DFT results

Crystal	Space group	System	Functional	Result	experiment
MnGaGe	P4/nmm	-3.6% biaxial strain in the (100) plane	HISS	density of states within about 0.2 eV of the Fermi level 0.212 states/eV per atom; spin polarisation near the Fermi level -1.95 %; largest spin moment on one atom 4.059 μB	unstrained MnGaGe (Cu2Sb type, P4/nmm): ordered moment 1.66 μB (for Mn, M(I) site)
ordered ScTe0.5S0.5	P63/mmc, No. 194	-	PBEsol	density of states within about 0.2 eV of the Fermi level 0.316 states/eV per atom; shear modulus (Hill average) 53.79 GPa; Young's modulus (Hill average) 134.6 GPa; elastic constant C11 139.3 GPa; elastic constant C12 57.26 GPa; elastic constant C13 65.87 GPa	-
Ta2WMoC4	Pmm2, No. 25	-	PBEsol	density of states within about 0.2 eV of the Fermi level 0.536 states/eV per atom; shear modulus (Hill average) 197.6 GPa; Young's modulus (Hill average) 498.0 GPa; Poisson's ratio (Hill average) 0.260; longitudinal speed of sound in a polycrystal 6.764 km/s; transverse speed of sound in a polycrystal 3.852 km/s	-
LuRu2B2	I4/mmm, No. 139	-	MS1	density of states within about 0.2 eV of the Fermi level 0.389 states/eV per atom	-
Zr2RuGe	P21/m	-	AM05	density of states within about 0.2 eV of the Fermi level 0.562 states/eV per atom	-
Y2LuAuZn2	P-3m1, No. 164	-	LDA+U	density of states within about 0.2 eV of the Fermi level 0.775 states/eV per atom	-
BaZnGa2Al	I-4m2	-	MS2	density of states within about 0.2 eV of the Fermi level 0.323 states/eV per atom	-
TiNb2MoN4	Pmm2	-	r²SCAN	density of states within about 0.2 eV of the Fermi level 0.177 states/eV per atom	-
SrCu4P2	R-3m, No. 166	-	r²SCAN	density of states within about 0.2 eV of the Fermi level 0.205 states/eV per atom	-
ordered Sn0.4Si0.1Ge0.5	Imm2, No. 44	-	r²SCAN+rVV10	density of states within about 0.2 eV of the Fermi level 0.051 states/eV per atom	-
PtTe	R-3m	-1.2% uniaxial strain along [1-100]	rev-vdW-DF2	density of states within about 0.2 eV of the Fermi level 0.514 states/eV per atom; mean Fermi velocity 7.210 10⁵ m/s; energy relative to the unstrained cell 0.791 meV/atom; uniaxial stress, positive in tension -0.982 GPa	-
Nb3IrNi2	P4/mmm, No. 123	-	HSE06	density of states within about 0.2 eV of the Fermi level 0.654 states/eV per atom	-
RhZr2	I4/mcm, No. 140	-	HSE06	density of states within about 0.2 eV of the Fermi level 0.871 states/eV per atom	-
TiPd4	I4/m	-	r²SCAN+rVV10	density of states within about 0.2 eV of the Fermi level 0.950 states/eV per atom	-
niobium	Fddd, No. 70	ε_biax = -0.75% in the (010) plane	WC	density of states within about 0.2 eV of the Fermi level 1.099 states/eV per atom; mean Fermi velocity 5.691 10⁵ m/s	-
Mg2Sc2Au4B	I4/mmm	on the lattice of Mg2Sc2Ir4B	HSE06	density of states within about 0.2 eV of the Fermi level 0.398 states/eV per atom	-
Ti4ZnCoN2	Amm2, No. 38	ε_biax = +2.4% in the (010) plane	PBEsol	density of states within about 0.2 eV of the Fermi level 0.644 states/eV per atom; energy relative to the unstrained cell 16.92 meV/atom; mean in-plane stress, positive in tension 9.181 GPa	-
TiWSi	P4/nmm, No. 129	using the TiVSi cell parameters	MS2	density of states within about 0.2 eV of the Fermi level 0.515 states/eV per atom	-
SrRh2B2N	I4/mmm, No. 139	at p = 10 GPa	PBEsol	density of states within about 0.2 eV of the Fermi level 0.248 states/eV per atom	-
Ca2InGaN2	P4mm, No. 99	at p = 6 GPa	vdW-DF3-opt1	density of states within about 0.2 eV of the Fermi level 0.137 states/eV per atom	-
TaTiN2	Pmn21	on the lattice of TaWN2	LAK	density of states within about 0.2 eV of the Fermi level 0.547 states/eV per atom	-
V3Se	Pm-3n, No. 223	-	HSE03	density of states within about 0.2 eV of the Fermi level 0.524 states/eV per atom	-
RbKHgP	P63mc, No. 186	using the RbKNaP cell parameters	r²SCAN	density of states within about 0.2 eV of the Fermi level 0.714 states/eV per atom	-
Au4Ag2ZnCd	I4/mmm, No. 139	-	HSE03	density of states within about 0.2 eV of the Fermi level 0.226 states/eV per atom	-
BaCu2P4	I4/mmm, No. 139	-	r²SCAN	density of states within about 0.2 eV of the Fermi level 0.324 states/eV per atom	-
WMo	P21/m	-	PBEsol	density of states within about 0.2 eV of the Fermi level 0.541 states/eV per atom; mean Fermi velocity 7.300 10⁵ m/s; Drude plasma energy (mean over directions) 8.110 eV; resistivity times mean free path, ρλ (mean over directions) 6.855 10⁻¹⁶ Ω m²; energy relative to the Cmmm structure 0.73 meV/atom	-
AlHfZn	I4mm, No. 107	-	HSE06	density of states within about 0.2 eV of the Fermi level 0.458 states/eV per atom; mean Fermi velocity 5.833 10⁵ m/s; shear modulus (Hill average) 46.82 GPa; Young's modulus (Hill average) 121.1 GPa; elastic constant C11 172.2 GPa; elastic constant C12 65.16 GPa	-
Cu4Zn2Al	I4/mmm, No. 139	-	vdW-DF-cx	density of states within about 0.2 eV of the Fermi level 0.260 states/eV per atom	-
TaTiMoS6	P3m1, No. 156	-	LDA+SOC	density of states within about 0.2 eV of the Fermi level 0.440 states/eV per atom	-
Sc3NiCu2	Cmmm, No. 65	ε_biax = +3% in the (001) plane	PBEsol	density of states within about 0.2 eV of the Fermi level 0.726 states/eV per atom; mean in-plane stress, positive in tension 4.232 GPa	-
Zn2InAl2	I4/mmm, No. 139	-	r²SCAN+SOC	density of states within about 0.2 eV of the Fermi level 0.241 states/eV per atom	-
Cu2As	Fm-3m	-	PBEsol	density of states within about 0.2 eV of the Fermi level 0.384 states/eV per atom; mean Fermi velocity 8.111 10⁵ m/s; shear modulus (Hill average) 26.07 GPa; Young's modulus (Hill average) 72.70 GPa; elastic constant C11 136.2 GPa; elastic constant C12 104.0 GPa	-